First-principles data

Calculations on the ligand transfer F* + GeCl4 → Cl* + GeFCl3, which hands Cl to a top Ga atom (originally bonded to 5 F) on GaF3(01-12) surface at its five-coordinated site (surface unit cell of 2.01 nm²) with r2SCAN+rVV10 (remark: the ligand ends on another atom) yield a Cl-Ga distance of the target bond in the product of 3.87 Å.